First-principles data

According to GGA-PBEsol, a neutral vacancy on the Mo sublattice in trigonal TaWMoN3 [P3m1, trigonal] (24-atom cell, from the pure elements) has an E_form of -0.62 eV.
At the LAK level, orthorhombic LiAg3 [Imm2, orthorhombic] (remark: doubtful: it includes the strain energy of another functional's geometry) shows an alloy formation energy referenced to the P63/mmc phases of lithium and silver of -56.15 meV atom⁻¹.
According to GGA-PBE, TiWCu [P3m1] has a density of states within about 0.4 eV of the Fermi energy of 1.093 states/eV per atom.
According to GGA-PBEsol, tetragonal LuNi2B2C(100) [I4/mmm, tetragonal] (5.1 Å film) has a surface energy γ of 2.59 J/m².
According to DFT-LDA, an isolated sheet of rhombohedral MoS2 (1 layer) has a conduction band minimum below the vacuum level of 4.29 eV. Experiment gives MoS2 (P63/mmc) an electron affinity of 4 eV.
At the PBE0@PBE level, orthorhombic HfZrO4(100) [Pmmn, orthorhombic] (3.5 Å film) shows a calculated bandgap energy of 6.24 eV.
At the r²SCAN level, monoclinic ZrTi2N3 [C2/m, monoclinic] shows a cell volume per atom of 10.5 Å^3/atom.
At the PBE+D3(BJ) level, a neutral vacancy on the S sublattice (site 1 of 2) in rhombohedral InS [R3m, rhombohedral] (28-atom cell, S-rich) shows an E_form of 2.35 eV.